Simulation summary

## La4O3N (#65)
DFT (r2SCAN) results
K0: 133 GPa

## La6AsS5 (C2/m)
r2SCAN+rVV10 results
K0: 84 GPa

## ordered Ba0.5Sr0.5InSn (#194)
DFT (r2SCAN) results
K0: 37 GPa

## MnAg2SrS4 (#121)
DFT (r2SCAN) results
K0: 49 GPa

## α-GaPO4 (P3121)
DFT (r2SCAN) results
K0: 42 GPa

## Mg23La6Se (#225)
DFT (r2SCAN) results
K0: 41 GPa

## Mn3Rh4Sb (I4/mmm)
DFT (r2SCAN) results
K0: 185 GPa

## Gd6Cs2N2Te7 (#12)
r2SCAN+rVV10 results
K0: 35 GPa